First-principles data

Within GW (G0W0@PBE), rutile stannic oxide (P4$_{2}$/mnm) (+3% biaxial strain in the (001) plane) is found to have a theoretical band gap of 2.40 eV. Measurements on unstrained SnO2 (rutile, P42/mnm) find a band gap of 3.59 eV.
Within PBE+U, HfO$_{4}$V (I4$_{1}$md) is found to have a theoretical band gap of 1.41 eV.
Cu2InGaO4 (Pnnm) (-1% biaxial strain in the (100) plane) was studied in BLYP, where its theoretical band gap equals 0.31 eV.
Y2Si2O5Se2 (I4/mmm) (at 4 GPa) was studied in HSE06, where its theoretical band gap equals 1.61 eV.
Within PBEsol0, CdO$_{8}$Sn$_{2}$Zn$_{3}$ (Pm) is found to have a theoretical band gap of 2.94 eV.
Within r²SCAN, Mn$_{3}$NRh (Pm$\bar{3}$m) (+1.2% biaxial strain in the (001) plane) (remark: doubtful) is found to have a theoretical band gap of 0.00 eV.
Within r²SCAN, K2PtC2 (P-3m1) is found to have a theoretical band gap of 1.04 eV.
Within HSE06@PBE, Al$_{3}$InN$_{4}$ (Pm) (+3% biaxial strain in the (001) plane) is found to have a theoretical band gap of 3.00 eV.
In3BP2As2 (Pmm2) was studied in PBEsol+D3(BJ), where its theoretical band gap equals 0.00 eV.
Within PBE0, Cd$_{2}$SSe (P3m1) (-3.6% biaxial strain in the (0001) plane) is found to have a theoretical band gap of 1.97 eV.
Within GW (G0W0@PBE), Al$_{5}$N$_{6}$Y (P$\bar{3}$m1) is found to have a theoretical band gap of 1.16 eV.
Cd$_{2}$IP (R3m) (+1.5% biaxial strain in the (0001) plane) was studied in PBE0@PBE, where its theoretical band gap equals 1.48 eV.
Within HSE06@PBE, an isolated sheet of SSe$_{3}$W$_{2}$ (+1% biaxial strain in its plane) is found to have a theoretical band gap of 1.95 eV.
BrCrMgP (Pmm2) was studied in HSE06, where its theoretical band gap equals 0.00 eV.
Within PBE, N$_{5}$Sc$_{4}$Y (C2/m) (-1.5% biaxial strain in the (010) plane) is found to have a theoretical band gap of 0.00 eV.
Within HSE06@PBE, Al$_{2}$Ge$_{3}$Li$_{2}$O$_{12}$Si (P1) (+1.6% uniaxial strain along [100], other dimensions held) is found to have a theoretical band gap of 5.37 eV.
Pb$_{2}$S$_{6}$SbSc (Fm$\bar{3}$m) (on the lattice of ScPb2AsS6) was studied in optB86b-vdW, where its theoretical band gap equals 0.00 eV.
anhydrous sodium sulfate-V (+1.5% biaxial strain in the (001) plane) was studied in r²SCAN, where its theoretical band gap equals 5.72 eV.
delafossite CuInO2 (R-3m) was studied in HSE06, where its theoretical band gap equals 1.69 eV.
GeSi$_{3}$ (P3m1) was studied in LDA, where its theoretical band gap equals 0.44 eV.
Within PBEsol, Sn3GeTe4 (R3m) (-1.2% uniaxial strain along [11-20]) (remark: doubtful: the gap is so narrow that the bands may be crossed or inverted) is found to have a theoretical band gap of 0.07 eV.
Within SCAN, WMo2 (P-3m1) (-0.5% biaxial strain in the (0001) plane) is found to have a theoretical band gap of 0.00 eV.
Within AM05, Fe$_{2}$Mn$_{2}$Ni$_{3}$Pd (Pmmm) (+1.5% uniaxial strain along [010]) is found to have a theoretical band gap of 0.00 eV.
barium aluminum niobate (P4/mmm) (on the lattice of Ba2FeNbO6) was studied in HSEsol, where its theoretical band gap equals 1.66 eV.
Within optB88-vdW, AuPt (R$\bar{3}$m) (-1.6% biaxial strain in the (0001) plane) is found to have a theoretical band gap of 0.00 eV. In experiments on unstrained Au0.5Pt0.5 (alloy), the band gap is 0 eV (metallic, no gap).
Within GW (G0W0@PBE), indium(III) phosphide is found to have a theoretical band gap of 1.12 eV. In experiments on it, the band gap is 1.3 eV (p-type).
HgTe$_{2}$Zn (R3m) (+2% biaxial strain in the (0001) plane) was studied in r²SCAN+SOC (remark: doubtful: the gap is so narrow that the bands may be crossed or inverted), where its theoretical band gap equals 0.11 eV.
Ge$_{2}$N$_{4}$Sn (P2$_{1}$/m) was studied in PBE0, where its theoretical band gap equals 3.00 eV.
Al$_{3}$RuTi$_{2}$ (I$\bar{4}$m2) was studied in r²SCAN, where its theoretical band gap equals 0.00 eV.
Within RPBE, WMoSi4 (P2) (-1.6% biaxial strain in the (001) plane) is found to have a theoretical band gap of 0.00 eV.
AgBr$_{5}$Li$_{4}$ (I4/mmm) (at 2 GPa) was studied in r²SCAN+D4, where its theoretical band gap equals 2.24 eV.
Pt$_{3}$Se$_{8}$Ta (P2/m) was studied in WC, where its theoretical band gap equals 0.00 eV.